At the r2SCAN + Boltzmann transport with a constant mean free path level, Zr₂NiP₂ (P6₃/mmc) (relaxed using the r2SCAN functional) (remark: not checked against measurements) shows an orbital contribution to the transverse MR ratio (3-axis avg., B·λ = 100 T·nm) of 2.9 %, an orbital contribution to the transverse MR ratio (3-axis avg., B·λ = 1000 T·nm) of 80 %, a longitudinal orbital magnetoresistance Δρ/ρ at Bℓ = 100 T nm, averaged over three axes of 1.2 % and a longitudinal orbital magnetoresistance Δρ/ρ at Bℓ = 1000 T nm, averaged over three axes of 14 %.

At the LAK + Boltzmann transport with a constant mean free path level, Zr₃Ga₅ (Cmcm) (r2SCAN-optimized geometry with lattice parameters b < a < c) (remark: not checked against measurements) shows an orbital contribution to the transverse MR ratio (3-axis avg., B·λ = 100 T·nm) of 2.9 %, an orbital contribution to the transverse MR ratio (3-axis avg., B·λ = 1000 T·nm) of 58 %, a longitudinal orbital magnetoresistance Δρ/ρ at Bℓ = 100 T nm, averaged over three axes of 1.3 % and a longitudinal orbital magnetoresistance Δρ/ρ at Bℓ = 1000 T nm, averaged over three axes of 22 %.

At the HSE06 + Boltzmann transport with a constant mean free path level, LiZnGe (P6̄m2) (relaxed using the r2SCAN functional) (remark: not checked against measurements) shows an orbital contribution to the transverse MR ratio (3-axis avg., B·λ = 100 T·nm) of 1.1 %, an orbital contribution to the transverse MR ratio (3-axis avg., B·λ = 1000 T·nm) of 36 %, a longitudinal orbital magnetoresistance Δρ/ρ at Bℓ = 100 T nm, averaged over three axes of 0.28 % and a longitudinal orbital magnetoresistance Δρ/ρ at Bℓ = 1000 T nm, averaged over three axes of 7.5 %.

At the r2SCAN + spin-orbit coupling + Boltzmann transport with a constant mean free path level, YSi2 (P6/mmm) (r2SCAN structure) (remark: not checked against measurements; the lattice has imaginary phonons at 295 K in one or more functionals) shows an orbital contribution to the transverse MR ratio (3-axis avg., B·λ = 100 T·nm) of 1.2 %, an orbital contribution to the transverse MR ratio (3-axis avg., B·λ = 1000 T·nm) of 35 %, a longitudinal orbital magnetoresistance Δρ/ρ at Bℓ = 100 T nm, averaged over three axes of 0.85 % and a longitudinal orbital magnetoresistance Δρ/ρ at Bℓ = 1000 T nm, averaged over three axes of 20 %.

At the LAK + Boltzmann transport with a constant mean free path level, SrNbO₃ (Pnma) (r²SCAN geometry, a < c < b setting) (remark: not checked against measurements) shows an orbital contribution to the transverse MR ratio (3-axis avg., B·λ = 100 T·nm) of 0.51 %, an orbital contribution to the transverse MR ratio (3-axis avg., B·λ = 1000 T·nm) of 13 %, a longitudinal orbital magnetoresistance Δρ/ρ at Bℓ = 100 T nm, averaged over three axes of 0.24 % and a longitudinal orbital magnetoresistance Δρ/ρ at Bℓ = 1000 T nm, averaged over three axes of 6.8 %.

According to PBEsol + Boltzmann transport with a constant mean free path, vasilite (Pd₁₆S₇) (relaxed using the r2SCAN functional) (remark: not checked against measurements) has an orbital contribution to the transverse MR ratio (3-axis avg., B·λ = 100 T·nm) of 2.8 %, an orbital contribution to the transverse MR ratio (3-axis avg., B·λ = 1000 T·nm) of 63 %, a longitudinal orbital magnetoresistance Δρ/ρ at Bℓ = 100 T nm, averaged over three axes of 1.9 % and a longitudinal orbital magnetoresistance Δρ/ρ at Bℓ = 1000 T nm, averaged over three axes of 32 %.

According to HSE06 + Boltzmann transport with a constant mean free path, Cr₅B₃ (I4/mcm) (relaxed using the r2SCAN functional) (remark: not checked against measurements) has an orbital contribution to the transverse MR ratio (3-axis avg., B·λ = 100 T·nm) of 3.9 %, an orbital contribution to the transverse MR ratio (3-axis avg., B·λ = 1000 T·nm) of 65 %, a longitudinal orbital magnetoresistance Δρ/ρ at Bℓ = 100 T nm, averaged over three axes of 1.7 % and a longitudinal orbital magnetoresistance Δρ/ρ at Bℓ = 1000 T nm, averaged over three axes of 21 %.

According to HSE06 + Boltzmann transport with a constant mean free path, NbNiAs (Pnma) (r2SCAN-optimized geometry with lattice parameters b < a < c) (remark: not checked against measurements) has an orbital contribution to the transverse MR ratio (3-axis avg., B·λ = 100 T·nm) of 8.7 %, an orbital contribution to the transverse MR ratio (3-axis avg., B·λ = 1000 T·nm) of 230 %, a longitudinal orbital magnetoresistance Δρ/ρ at Bℓ = 100 T nm, averaged over three axes of 4.5 % and a longitudinal orbital magnetoresistance Δρ/ρ at Bℓ = 1000 T nm, averaged over three axes of 44 %.

According to LAK + Boltzmann transport with a constant mean free path, Rh₈Zn₅B₄ (Cmmm) (r2SCAN cell and atomic positions, with b > a > c) (remark: not checked against measurements) has an orbital contribution to the transverse MR ratio (3-axis avg., B·λ = 100 T·nm) of 3.0 %, an orbital contribution to the transverse MR ratio (3-axis avg., B·λ = 1000 T·nm) of 69 %, a longitudinal orbital magnetoresistance Δρ/ρ at Bℓ = 100 T nm, averaged over three axes of 1.6 % and a longitudinal orbital magnetoresistance Δρ/ρ at Bℓ = 1000 T nm, averaged over three axes of 28 %.

At the r2SCAN + Boltzmann transport with a constant mean free path level, MoAl₁₂ (Im3̄) (relaxed using the r2SCAN functional) (remark: not checked against measurements) shows an orbital contribution to the transverse MR ratio (3-axis avg., B·λ = 100 T·nm) of 4.0 %, an orbital contribution to the transverse MR ratio (3-axis avg., B·λ = 1000 T·nm) of 100 %, a longitudinal orbital magnetoresistance Δρ/ρ at Bℓ = 100 T nm, averaged over three axes of 2.3 % and a longitudinal orbital magnetoresistance Δρ/ρ at Bℓ = 1000 T nm, averaged over three axes of 38 %.

At the LAK + Boltzmann transport with a constant mean free path level, SrNi4Sn2 (I4/mcm) (r2SCAN structure) (remark: not checked against measurements) shows an orbital contribution to the transverse MR ratio (3-axis avg., B·λ = 100 T·nm) of 3.4 %, an orbital contribution to the transverse MR ratio (3-axis avg., B·λ = 1000 T·nm) of 56 %, a longitudinal orbital magnetoresistance Δρ/ρ at Bℓ = 100 T nm, averaged over three axes of 1.7 % and a longitudinal orbital magnetoresistance Δρ/ρ at Bℓ = 1000 T nm, averaged over three axes of 26 %.

At the r2SCAN + Boltzmann transport with a constant mean free path level, Ca₂Ir₂Si (C2/c) (r2SCAN-relaxed structure, b < c < a) (remark: not checked against measurements) shows an orbital contribution to the transverse MR ratio (3-axis avg., B·λ = 100 T·nm) of 1.8 %, an orbital contribution to the transverse MR ratio (3-axis avg., B·λ = 1000 T·nm) of 48 %, a longitudinal orbital magnetoresistance Δρ/ρ at Bℓ = 100 T nm, averaged over three axes of 0.90 % and a longitudinal orbital magnetoresistance Δρ/ρ at Bℓ = 1000 T nm, averaged over three axes of 25 %.

According to LAK + Boltzmann transport with a constant mean free path, La₂Ru₃Ge₅ (Ibam) (r2SCAN cell and atomic positions, with b > a > c) (remark: not checked against measurements) has an orbital contribution to the transverse MR ratio (3-axis avg., B·λ = 100 T·nm) of 6.5 %, an orbital contribution to the transverse MR ratio (3-axis avg., B·λ = 1000 T·nm) of 160 %, a longitudinal orbital magnetoresistance Δρ/ρ at Bℓ = 100 T nm, averaged over three axes of 2.9 % and a longitudinal orbital magnetoresistance Δρ/ρ at Bℓ = 1000 T nm, averaged over three axes of 30 %.

According to r2SCAN + Boltzmann transport with a constant mean free path, Ba₃Cd₂As₄ (C2/m) (r2SCAN-relaxed structure, b < c < a) (remark: not checked against measurements; without dispersion, so weakly bound layers or chains may lie too far apart; its Fermi surface is small, so slight doping could change this greatly; it has a gap, or nearly one, in some functional, so may be no metal) has an orbital contribution to the transverse MR ratio (3-axis avg., B·λ = 100 T·nm) of 7.0 %, an orbital contribution to the transverse MR ratio (3-axis avg., B·λ = 1000 T·nm) of 170 %, a longitudinal orbital magnetoresistance Δρ/ρ at Bℓ = 100 T nm, averaged over three axes of 4.1 % and a longitudinal orbital magnetoresistance Δρ/ρ at Bℓ = 1000 T nm, averaged over three axes of 41 %.

According to HSE06 + Boltzmann transport with a constant mean free path, theta-copper dialuminide (relaxed using the r2SCAN functional) (remark: not checked against measurements) has an orbital contribution to the transverse MR ratio (3-axis avg., B·λ = 100 T·nm) of 2.4 %, an orbital contribution to the transverse MR ratio (3-axis avg., B·λ = 1000 T·nm) of 52 %, a longitudinal orbital magnetoresistance Δρ/ρ at Bℓ = 100 T nm, averaged over three axes of 1.9 % and a longitudinal orbital magnetoresistance Δρ/ρ at Bℓ = 1000 T nm, averaged over three axes of 31 %.

At the PBEsol + Boltzmann transport with a constant mean free path level, ZrBi₂ (Pnnm) (r2SCAN cell and atomic positions, with b > a > c) (remark: not checked against measurements; without dispersion, so weakly bound layers or chains may lie too far apart) shows an orbital contribution to the transverse MR ratio (3-axis avg., B·λ = 100 T·nm) of 5.6 %, an orbital contribution to the transverse MR ratio (3-axis avg., B·λ = 1000 T·nm) of 120 %, a longitudinal orbital magnetoresistance Δρ/ρ at Bℓ = 100 T nm, averaged over three axes of 2.0 % and a longitudinal orbital magnetoresistance Δρ/ρ at Bℓ = 1000 T nm, averaged over three axes of 17 %.

According to HSE06 + Boltzmann transport with a constant mean free path, KNi₂In₉ (P6/mmm) (relaxed using the r2SCAN functional) (remark: not checked against measurements) has an orbital contribution to the transverse MR ratio (3-axis avg., B·λ = 100 T·nm) of 3.2 %, an orbital contribution to the transverse MR ratio (3-axis avg., B·λ = 1000 T·nm) of 70 %, a longitudinal orbital magnetoresistance Δρ/ρ at Bℓ = 100 T nm, averaged over three axes of 1.4 % and a longitudinal orbital magnetoresistance Δρ/ρ at Bℓ = 1000 T nm, averaged over three axes of 22 %.

According to LAK + Boltzmann transport with a constant mean free path, Ni2ScAl (Fm-3m) (r2SCAN structure) (remark: not checked against measurements) has an orbital contribution to the transverse MR ratio (3-axis avg., B·λ = 100 T·nm) of 0.73 %, an orbital contribution to the transverse MR ratio (3-axis avg., B·λ = 1000 T·nm) of 23 %, a longitudinal orbital magnetoresistance Δρ/ρ at Bℓ = 100 T nm, averaged over three axes of 0.19 % and a longitudinal orbital magnetoresistance Δρ/ρ at Bℓ = 1000 T nm, averaged over three axes of 3.9 %.

At the PBEsol + Boltzmann transport with a constant mean free path level, HfBe₂ (P6/mmm) (relaxed using the r2SCAN functional) (remark: not checked against measurements; the lattice has imaginary phonons at 295 K in one or more functionals) shows an orbital contribution to the transverse MR ratio (3-axis avg., B·λ = 100 T·nm) of 0.27 %, an orbital contribution to the transverse MR ratio (3-axis avg., B·λ = 1000 T·nm) of 12 %, a longitudinal orbital magnetoresistance Δρ/ρ at Bℓ = 100 T nm, averaged over three axes of 0.11 % and a longitudinal orbital magnetoresistance Δρ/ρ at Bℓ = 1000 T nm, averaged over three axes of 4.1 %.

According to r2SCAN + spin-orbit coupling + Boltzmann transport with a constant mean free path, Y5Ru2 (C2/c) (r2SCAN structure, axes b < c < a) (remark: not checked against measurements) has an orbital contribution to the transverse MR ratio (3-axis avg., B·λ = 100 T·nm) of 5.0 %, an orbital contribution to the transverse MR ratio (3-axis avg., B·λ = 1000 T·nm) of 110 %, a longitudinal orbital magnetoresistance Δρ/ρ at Bℓ = 100 T nm, averaged over three axes of 2.5 % and a longitudinal orbital magnetoresistance Δρ/ρ at Bℓ = 1000 T nm, averaged over three axes of 45 %.

At the LAK + Boltzmann transport with a constant mean free path level, RbGa₇ (R3̄m) (relaxed using the r2SCAN functional) (remark: not checked against measurements) shows an orbital contribution to the transverse MR ratio (3-axis avg., B·λ = 100 T·nm) of 2.9 %, an orbital contribution to the transverse MR ratio (3-axis avg., B·λ = 1000 T·nm) of 91 %, a longitudinal orbital magnetoresistance Δρ/ρ at Bℓ = 100 T nm, averaged over three axes of 2.0 % and a longitudinal orbital magnetoresistance Δρ/ρ at Bℓ = 1000 T nm, averaged over three axes of 38 %.

At the r2SCAN + Boltzmann transport with a constant mean free path level, Li₄Ba₃Sb₄ (Immm) (r2SCAN-relaxed structure, a < b < c) (remark: not checked against measurements; without dispersion, so weakly bound layers or chains may lie too far apart; its Fermi surface is small, so slight doping could change this greatly; it has a gap, or nearly one, in some functional, so may be no metal) shows an orbital contribution to the transverse MR ratio (3-axis avg., B·λ = 100 T·nm) of 3.6 %, an orbital contribution to the transverse MR ratio (3-axis avg., B·λ = 1000 T·nm) of 180 %, a longitudinal orbital magnetoresistance Δρ/ρ at Bℓ = 100 T nm, averaged over three axes of 0.24 % and a longitudinal orbital magnetoresistance Δρ/ρ at Bℓ = 1000 T nm, averaged over three axes of 1.8 %.

At the r2SCAN + Boltzmann transport with a constant mean free path level, Nb₃B₄ (Immm) (r2SCAN-relaxed structure, a < b < c) (remark: not checked against measurements) shows an orbital contribution to the transverse MR ratio (3-axis avg., B·λ = 100 T·nm) of 1.7 %, an orbital contribution to the transverse MR ratio (3-axis avg., B·λ = 1000 T·nm) of 39 %, a longitudinal orbital magnetoresistance Δρ/ρ at Bℓ = 100 T nm, averaged over three axes of 1.0 % and a longitudinal orbital magnetoresistance Δρ/ρ at Bℓ = 1000 T nm, averaged over three axes of 19 %.

According to r2SCAN + Boltzmann transport with a constant mean free path, PdCd (P4/mmm) (relaxed using the r2SCAN functional) (remark: not checked against measurements) has an orbital contribution to the transverse MR ratio (3-axis avg., B·λ = 100 T·nm) of 0.84 %, an orbital contribution to the transverse MR ratio (3-axis avg., B·λ = 1000 T·nm) of 22 %, a longitudinal orbital magnetoresistance Δρ/ρ at Bℓ = 100 T nm, averaged over three axes of 0.14 % and a longitudinal orbital magnetoresistance Δρ/ρ at Bℓ = 1000 T nm, averaged over three axes of 3.0 %.

At the PBEsol + Boltzmann transport with a constant mean free path level, A15 Zr₃Au (Pm3̄n) (relaxed using the r2SCAN functional) (remark: not checked against measurements) shows an orbital contribution to the transverse MR ratio (3-axis avg., B·λ = 100 T·nm) of 2.1 %, an orbital contribution to the transverse MR ratio (3-axis avg., B·λ = 1000 T·nm) of 49 %, a longitudinal orbital magnetoresistance Δρ/ρ at Bℓ = 100 T nm, averaged over three axes of 0.81 % and a longitudinal orbital magnetoresistance Δρ/ρ at Bℓ = 1000 T nm, averaged over three axes of 11 %.

At the r2SCAN + spin-orbit coupling + Boltzmann transport with a constant mean free path level, Mg₃Ir (P6₃cm) (relaxed using the r2SCAN functional) (remark: not checked against measurements) shows an orbital contribution to the transverse MR ratio (3-axis avg., B·λ = 100 T·nm) of 8.4 %, an orbital contribution to the transverse MR ratio (3-axis avg., B·λ = 1000 T·nm) of 100 %, a longitudinal orbital magnetoresistance Δρ/ρ at Bℓ = 100 T nm, averaged over three axes of 3.1 % and a longitudinal orbital magnetoresistance Δρ/ρ at Bℓ = 1000 T nm, averaged over three axes of 31 %.

According to r2SCAN + Boltzmann transport with a constant mean free path, ZrIr₃B₄ (P6₃/m) (relaxed using the r2SCAN functional) (remark: not checked against measurements) has an orbital contribution to the transverse MR ratio (3-axis avg., B·λ = 100 T·nm) of 0.81 %, an orbital contribution to the transverse MR ratio (3-axis avg., B·λ = 1000 T·nm) of 31 %, a longitudinal orbital magnetoresistance Δρ/ρ at Bℓ = 100 T nm, averaged over three axes of 0.50 % and a longitudinal orbital magnetoresistance Δρ/ρ at Bℓ = 1000 T nm, averaged over three axes of 19 %.

At the HSE06 + Boltzmann transport with a constant mean free path level, Li₂PtH₂ (Immm) (r2SCAN-relaxed structure, a < b < c) (remark: not checked against measurements) shows an orbital contribution to the transverse MR ratio (3-axis avg., B·λ = 100 T·nm) of 0.83 %, an orbital contribution to the transverse MR ratio (3-axis avg., B·λ = 1000 T·nm) of 25 %, a longitudinal orbital magnetoresistance Δρ/ρ at Bℓ = 100 T nm, averaged over three axes of 0.77 % and a longitudinal orbital magnetoresistance Δρ/ρ at Bℓ = 1000 T nm, averaged over three axes of 23 %.

At the PBEsol + Boltzmann transport with a constant mean free path level, YRh₂Si (P6₃/mmc) (relaxed using the r2SCAN functional) (remark: not checked against measurements) shows an orbital contribution to the transverse MR ratio (3-axis avg., B·λ = 100 T·nm) of 6.3 %, an orbital contribution to the transverse MR ratio (3-axis avg., B·λ = 1000 T·nm) of 93 %, a longitudinal orbital magnetoresistance Δρ/ρ at Bℓ = 100 T nm, averaged over three axes of 3.0 % and a longitudinal orbital magnetoresistance Δρ/ρ at Bℓ = 1000 T nm, averaged over three axes of 31 %.

According to PBEsol + Boltzmann transport with a constant mean free path, YCoSi₂ (Cmcm) (r2SCAN cell and atomic positions, with b > a > c) (remark: not checked against measurements) has an orbital contribution to the transverse MR ratio (3-axis avg., B·λ = 100 T·nm) of 1.3 %, an orbital contribution to the transverse MR ratio (3-axis avg., B·λ = 1000 T·nm) of 38 %, a longitudinal orbital magnetoresistance Δρ/ρ at Bℓ = 100 T nm, averaged over three axes of 0.65 % and a longitudinal orbital magnetoresistance Δρ/ρ at Bℓ = 1000 T nm, averaged over three axes of 15 %.

At the r2SCAN + Boltzmann transport with a constant mean free path level, SrNi2Al9 (P6/mmm) (r2SCAN structure) (remark: not checked against measurements) shows an orbital contribution to the transverse MR ratio (3-axis avg., B·λ = 100 T·nm) of 2.0 %, an orbital contribution to the transverse MR ratio (3-axis avg., B·λ = 1000 T·nm) of 53 %, a longitudinal orbital magnetoresistance Δρ/ρ at Bℓ = 100 T nm, averaged over three axes of 0.81 % and a longitudinal orbital magnetoresistance Δρ/ρ at Bℓ = 1000 T nm, averaged over three axes of 16 %.

According to r2SCAN + spin-orbit coupling + Boltzmann transport with a constant mean free path, MnP-type molybdenum monoarsenide (Pnma) (r2SCAN-optimized geometry with lattice parameters b < a < c) (remark: not checked against measurements) has an orbital contribution to the transverse MR ratio (3-axis avg., B·λ = 100 T·nm) of 1.3 %, an orbital contribution to the transverse MR ratio (3-axis avg., B·λ = 1000 T·nm) of 29 %, a longitudinal orbital magnetoresistance Δρ/ρ at Bℓ = 100 T nm, averaged over three axes of 0.57 % and a longitudinal orbital magnetoresistance Δρ/ρ at Bℓ = 1000 T nm, averaged over three axes of 10 %.